[GGA-PBEsol] Hf5Ir3B(11-21) slab (space group No. 193): specific surface energy = 2.07 J/m²
[r²SCAN] FeGa(10-10) slab (space group No. 191): specific surface energy = 1.67 J/m²
[r²SCAN] LiSr4BiTe3(001) slab (space group No. 59): specific surface energy = 0.38 J/m²
[r2SCAN+rVV10] In3Te2(01-15) slab (space group No. 166): specific surface energy = 0.36 J/m²
[r²SCAN] RbAc6P5Te2 (space group R-3m), (0001) surface (remark: may be polar): specific surface energy = 0.87 J/m²
[r²SCAN] SrCaLaCu2ZnSi3(0001) slab (space group No. 186): specific surface energy = 1.11 J/m²
[r2SCAN+rVV10] ScMg2BTe (space group P4/mmm), (100) surface: specific surface energy = 1.00 J/m²
[r²SCAN] FeNi2Ir2 (space group R-3m), (01-18) surface: specific surface energy = 2.31 J/m²
[r²SCAN] KBa2SrRu2O9(10-12) slab (space group No. 194): specific surface energy = 0.74 J/m²
[r²SCAN] Al2Ti3O2N4(0001) slab (space group No. 166): specific surface energy = 0.10 J/m²
[r²SCAN] SrZr2ON2(01-12) slab (space group No. 164): specific surface energy = 1.03 J/m²
[r2SCAN+rVV10] RbLa4InTe4(113) slab (space group No. 10): specific surface energy = 0.54 J/m²
[r2SCAN+rVV10] BaAl2Te4(110) slab (space group No. 125): specific surface energy = 0.44 J/m²
[r2SCAN+rVV10] Zr3C2 (space group P-3m1), (0001) surface: specific surface energy = 1.75 J/m²
[r2SCAN+rVV10] Li2SrGeTe4(110) slab (space group No. 121): specific surface energy = 0.43 J/m²
[r²SCAN] Cu7BeGe (space group Cm), (201) surface: specific surface energy = 1.49 J/m²
[r²SCAN] Sc2Hf3B2C4(010) slab (space group No. 63): specific surface energy = 1.90 J/m²
[r²SCAN] Na3CuMgMo3O12(100) slab (space group No. 206): specific surface energy = 0.47 J/m²
[r²SCAN] Sr4As2O(100) slab (space group No. 129): specific surface energy = 0.59 J/m²
[r²SCAN] BaSrPdTiO6(311) slab (space group No. 216): specific surface energy = 1.40 J/m²
[r²SCAN] BeNb4S4(110) slab (space group No. 140): specific surface energy = 0.01 J/m²
[r²SCAN] kyanite-type Al2GeO5(101) slab (space group No. 2): specific surface energy = 1.44 J/m²
[r²SCAN] Zr2TaGa (space group Fm-3m), (110) surface: specific surface energy = 1.71 J/m²
[r2SCAN+rVV10] antifluorite Rb2Se (space group Fm-3m), (211) surface: specific surface energy = 0.35 J/m²
[r²SCAN] Sr15SiO16(02-21) slab (space group No. 160) (remark: may be polar): specific surface energy = 0.63 J/m²
[r²SCAN] LuOF(0001) slab (space group No. 166): specific surface energy = 0.53 J/m²
[r²SCAN] Al2Hf2O7(110) slab (space group No. 227) (remark: perhaps lowered by a distortion): specific surface energy = 1.24 J/m²
[r2SCAN+rVV10] Li3TaSe4(010) slab (space group No. 15): specific surface energy = 0.30 J/m²
[r²SCAN] VWC2(10-11) slab (space group No. 194): specific surface energy = 2.87 J/m²
[r2SCAN+rVV10] Cs2LaNdSe4(10-1) slab (space group No. 10): specific surface energy = 0.42 J/m²
[GGA-PBEsol] Sc15VReRu8Pt7(21-31) slab (space group No. 160): specific surface energy = 2.11 J/m²
[r2SCAN+rVV10] Ba4As2Te(010) slab (space group No. 9): specific surface energy = 0.67 J/m²